Computed values

Calculations on a surface Zr atom (bonded to 6 O, and to O of the adsorbate; 1.1 Å below the adsorbate-free surface's top heavy atom) beside reacted SOCl2 (split into ClOS (on O and Zr) and Cl (on Zr)) on pristine monoclinic ZrO2(-111) (coverage 0.75 per nm²) with PBEsol ΔSCF on r2SCAN+rVV10 geometries (remark: its lab check passed, but had no case like this; its calibration, in a metal, may not carry over; other products may be lower; less sure for a transition metal in a compound) yield a core-level Zr 3d5/2 binding energy (from the vacuum level of the adsorbate-free surface, calibrated to one measured line) of 186.62 eV.